Computed values

r2SCAN gives a (110)-oriented Ag1 Mg5 Sn4 surface (P4/mmm) (4.7 Å thick) (remark: doubtful) a D(E) averaged from about 0.2 eV below to about 0.2 eV above EF of 0.288 states/eV per atom.
r2SCAN predicts that a (100)-oriented Ge3 Ir1 Sr1 surface (I4mm) (13.3 Å thick) has a D(E) averaged from about 0.2 eV below to about 0.2 eV above EF of 0.415 states/eV per atom.
HSE06 predicts that a (101)-oriented Ir5 Sc4 Ti1 surface (P4/mmm) (12.2 Å thick) has a D(E) averaged from about 0.2 eV below to about 0.2 eV above EF of 0.398 states/eV per atom.
HSE12s gives a (11-20)-oriented Ir1 Pt1 Rh2 surface (R-3m) (6.8 Å thick) a D(E) averaged from about 0.2 eV below to about 0.2 eV above EF of 0.802 states/eV per atom.